DFT results

According to r²SCAN, Sr2Cu2SSeF2 (space group P4mm) (remark: without LO-TO splitting) has a top zone-centre optical mode of 317 cm-1.